Calculated properties

B2 MnNi, Mn 2p core level, reference: ferromagnetic MnP, in space group 62 by DFT-r2SCAN => binding energy with respect to EF 639.13 eV, BE shift 0.43 eV, core-level shift excluding final-state screening -0.54 eV, core-hole screening contribution to the binding energy shift 0.97 eV
Cr₃Ge (Pm-3n), Ge 3d core level, reference: germanium, in space group 227 by DFT-r2SCAN => binding energy with respect to EF 28.84 eV, BE shift -0.52 eV, core-level shift excluding final-state screening -0.24 eV, core-hole screening contribution to the binding energy shift -0.28 eV
FeSi-type PdAl, Pd 3d5/2 core level by DFT-HSE06 => binding energy with respect to EF 334.68 eV
K2SrIn7 (Cmcm), In 3d core level, reference: indium, in space group 139 by DFT-r2SCAN => binding energy with respect to EF 443.75 eV, BE shift -0.15 eV, core-level shift excluding final-state screening -0.10 eV, core-hole screening contribution to the binding energy shift -0.05 eV
filled skutterudite YbFe₄Sb₁₂, Fe 2p core level, reference: LaFePO, in space group 129 by DFT-r2SCAN => binding energy with respect to EF 706.53 eV, BE shift -0.27 eV, core-level shift excluding final-state screening -0.08 eV, core-hole screening contribution to the binding energy shift -0.18 eV
B20 MnSi (P213), Si 2p core level, reference: silicon, in space group 227 by DFT-r2SCAN => binding energy with respect to EF 99.19 eV, BE shift 0.40 eV, core-level shift excluding final-state screening 0.60 eV, core-hole screening contribution to the binding energy shift -0.19 eV
MoPt2 (Immm), Mo 3d core level, reference: molybdenum, in space group 229 by DFT-r2SCAN => binding energy with respect to EF 228.15 eV, BE shift 0.25 eV, core-level shift excluding final-state screening 0.58 eV, core-hole screening contribution to the binding energy shift -0.32 eV
NiTiTe₂ (Pmna), Ni 2p3/2 core level by DFT-HSE06 => binding energy with respect to EF 850.38 eV
HfTa₅C₅ (C2/m), Hf 4f core level, reference: hafnium, in space group 194 by DFT-r2SCAN => binding energy with respect to EF 14.27 eV, BE shift 0.07 eV, core-level shift excluding final-state screening -0.53 eV, core-hole screening contribution to the binding energy shift 0.60 eV
CrW3S8 (P-6m2), Cr 2p core level, reference: chromium, in space group 229 by DFT-r2SCAN => binding energy with respect to EF 574.11 eV, BE shift -0.15 eV, core-level shift excluding final-state screening 0.01 eV, core-hole screening contribution to the binding energy shift -0.15 eV
Zr₄Fe₂In₅ (P2/m), Fe 2p core level, reference: LaFePO, in space group 129 by DFT-r2SCAN => binding energy with respect to EF 706.91 eV, BE shift 0.11 eV, core-level shift excluding final-state screening -0.06 eV, core-hole screening contribution to the binding energy shift 0.18 eV
Pm₇AgCl₁₂ (R-3), Cl 2p core level, reference: BiOCl, in space group 129 by DFT-r2SCAN => binding energy with respect to EF 199.22 eV, BE shift 3.72 eV, core-level shift excluding final-state screening 3.86 eV, core-hole screening contribution to the binding energy shift -0.14 eV